DFT results

Compound	Space group	Theory	Result
BaCu$_{2}$O$_{4}$	I4$_{1}$/a, no. 88	r²SCAN+U	bulk modulus K 113 GPa
HfTaRe2	Fm-3m	r2SCAN meta-GGA	ΔH$_{f}$ -0.44 eV per atom